Calculated properties

[r2SCAN] rhombohedral LiDySe2 [R-3m]: cell volume per atom = 23.1 Å3/atom
[r2SCAN+SOC] monoclinic YbSnI4 [P2/m]: valence-band spin splitting = 0.00 meV, k-linear spin-splitting coefficient of the valence band = 0.00 eV Å, energy separation of the spin-split conduction bands = 0.00 meV, spin-splitting parameter α of the conduction band = 0.00 eV Å